crystal & case & functional & remark & Arrhenius activation energy of the reaction from the adsorbed state (250 °C) [eV] & log10 of the rate constant of the reaction from the adsorbed state in s⁻¹ (250 °C) & log10 of the reverse rate constant in s⁻¹ (250 °C) & log10 of the reaction probability per collision (250 °C) \\
\hline
non-crystalline SiO₂ with 4.1 surface OH groups per square nanometer & reaction OH* + OctSH → C8H17S* + H2O (OctSH = 1-octanethiol), 2.90 nm² cell, gas at 10 Pa & transition-state theory on ωB97M-V//r2SCAN+rVV10 & r2SCAN+rVV10 missed its lab check on sticking probabilities; one patch of a glass that a learned potential made; the slab has a lower form & 1.85 & -6.7 & -2.0 & -16.2 \\
amorphous Si₃N₄ surface with 4.3 NH₂ nm⁻² and 4.3 NH nm⁻² & reaction N-H* + Ru(EtCp)2 → N-Ru(EtCp)* + EtCpH (Ru(EtCp)2 = bis(ethylcyclopentadienyl)ruthenium) at a full inhibitor layer of acetylacetone (enol) (bound by Hacac + NH2* → C5H7O2* + NH3; 3.4 per nm²), less one molecule per cell,, 1.16 nm² cell, gas at 10 Pa & transition-state theory on ωB97M-V//r2SCAN+rVV10 & not checked against measurements; its edge-sharing tetrahedra may be unusually reactive; one patch of a glass that a learned potential made; the slab has a lower form; with estimated vibrations & 3.54 & -21.2 & 6.2 & -31.5 \\